Simulation summary

Task: estimate the RPBE against the same mixture relaxed again result for cubic MgVOsIr [F-43m] (compare: mixture).
Answer: E_RPBE(compound) − E_RPBE(competing-phase mixture) 53 meV per atom

Q: What does RPBE give for the (110) surface of tetragonal CsRh3O6 [P41]?
A: The E_ad of O using RPBE is 1.99 eV.

Task: estimate the HSE06 result for orthorhombic Rb2PtS [Cmcm].
Answer: calculated smallest direct gap 1.95 eV, calculated band-gap energy (incl. SOC) 1.69 eV, ρ 5.45 g/cm^3 and formation energy with respect to competing phases 50 meV per atom

Task: estimate the r²SCAN result for orthorhombic Sc4Ti3WN8 [Pmmn].
Answer: E_f -1.89 eV/atom

Task: estimate the r²SCAN result for Mn8CoNi3Al4 [P-43m].
Answer: magnetic moment per atom 0.23 μB per atom

Task: estimate the r²SCAN result for La3As2Se [Immm].
Answer: E_f -2.03 eV/atom

Q: What does r²SCAN give for K3InO3 [C2/m]?
A: The ρ is 3.36 g/cm^3, the formation energy with respect to competing phases is 18 meV per atom and the atomisation energy per atom is 3.48 eV/atom.

Task: estimate the HSE06+D3 result for rhombohedral CdZnTeSe [R3m].
Answer: calculated bandgap 1.72 eV

Q: What does HSE06 give for Ge5Si11 [P1]?
A: The E_f is 0.01 eV/atom.

Q: What does r²SCAN give for orthorhombic PbTcO3 [C2221]?
A: The magnetic moment per atom is 0.00 μB per atom.

Task: estimate the RPBE result for the (001) surface of monoclinic V5S8 [C2/m] (remark: on the first side of (001), O next to V, H to S).
Answer: activation barrier E_a for dissociating gaseous H2O on the surface, calculated with the RPBE functional 0.68 eV, H2O dissociation TS energy (RPBE) 0.68 eV and RPBE energy of H2O fragments coadsorbed on neighboring sites 0.33 eV

Task: estimate the r²SCAN result for the (10-12) surface of trigonal BaSr2Mg2Cu2P4 [P-3m1].
Answer: surface energy 0.70 J m⁻²

Q: What does r²SCAN give for the (010) surface of orthorhombic NaMnFeO4 [Pmmn] (alternate slab termination) (remark: may be polar)?
A: The surface energy is 1.18 J m⁻².

Task: estimate the r²SCAN result for tetragonal Zr6GeSi [P-4].
Answer: cell volume per atom 20.9 Å3/atom

Task: estimate the r²SCAN result for trigonal Rh7Pt3Sn2 [P-3m1].
Answer: incompressibility 234 GPa

Q: What does r²SCAN give for AgCd2AlS4 [I-42m]?
A: The ρ is 4.35 g/cm^3, the formation energy with respect to competing phases is 0 meV per atom and the atomisation energy per atom is 3.41 eV/atom.

Task: estimate the r2SCAN+U result for triclinic MnAl3Cr4O12 [P-1].
Answer: largest atomic magnetic moment 3.28 μB, volume magnetization μ_0M 0.00 T and E(lowest non-FM order) − E(FM) -53 meV per magnetic atom

Q: What does r2SCAN (on a learned potential's structures, which DFT didn't relax again where its forces were small, with any size correction from that potential's own relaxations) give for monoclinic LiFeO2 [C2/m] (ion: Li, by: vacancy, directions: 1)?
A: The Li vacancy migration barrier along the lowest-energy path is 0.22 eV.

Q: What does r2SCAN+rVV10 give for Mo3N5 [Cmcm]?
A: The ρ is 6.25 g/cm^3, the formation energy with respect to competing phases is 223 meV per atom, the atomisation energy per atom is 5.58 eV/atom and the DOS(E_F) is 0.27 per eV per atom.

Q: What does r2SCAN+rVV10 give for trigonal CsSc6Te6Se3 [P-31m]?
A: The ρ is 4.46 g/cm^3, the formation energy with respect to competing phases is 70 meV per atom, the atomisation energy per atom is 4.66 eV/atom and the DOS(E_F) is 0.28 per eV per atom.

Task: estimate the HSE06 result for trigonal Ag2TiS3 [P31m].
Answer: calculated bandgap 1.37 eV

Task: estimate the an estimate of Ce³⁺'s light (r2SCAN+U ΔSCF and a learned potential's force constants) result for orthorhombic CaSiN2 [Pca21].
Answer: predicted Stokes shift ΔS of the Ce³⁺ activator 0.36 eV and est. emission FWHM per band (Ce³⁺ doublet, 300 K) 246 meV

Q: What does r²SCAN give for orthorhombic ScTaC2 [Pnma]?
A: The magnetic moment per atom is 0.00 μB per atom.

Task: estimate the r2SCAN+U result for SrCa3Mn8O16 [Pm].
Answer: ρ 4.79 g/cm^3 and formation energy with respect to competing phases 6 meV per atom

Q: What does r2SCAN+rVV10 give for trigonal Ga3AlSbAs3 [P3m1]?
A: The incompressibility is 69 GPa.

Task: estimate the r2SCAN, against HSE06's band edges result for Li_i in orthorhombic YBiAl2O6 [Pmn21].
Answer: defect donor level below the conduction band edge 0.60 eV, acceptor CTL w.r.t. VBM 3.74 eV and depth of the deepest CTL from the closest band edge 0.60 eV

Q: What does r²SCAN give for hexagonal ZrMnSi [P-62m]?
A: The largest atomic magnetic moment is 3.25 μB, the volume magnetization μ_0M is 0.64 T, the magnitude of the spin polarisation P at the Fermi energy is 46 % and the E(lowest non-FM order) − E(FM) is 89 meV per magnetic atom.

Task: estimate the an optimally tuned hybrid (PBE-based) result for OsSi2P4 [Cc].
Answer: tuned short-range Fock exchange fraction α 9.9 % and position variance ⟨r²⟩ − ⟨r⟩² of the tuning Wannier function 2.40 Å²

Task: estimate the r²SCAN result for monoclinic Ba4TaN4 [C2/c].
Answer: ρ 6.41 g/cm^3 and atomisation energy per atom 4.96 eV/atom

Task: estimate the SCAN result for orthorhombic Ba4Sb2O [Cmcm].
Answer: E_f -1.72 eV/atom

Q: What does r2SCAN+rVV10 give for CsSrMg2Sn2 [P4/nmm]?
A: The cell volume per atom is 33.3 Å3/atom.

Q: What does r2SCAN+U give for trigonal HgMnGe2Te2O12 [P-3]?
A: The magnetic moment per atom is 0.00 μB per atom.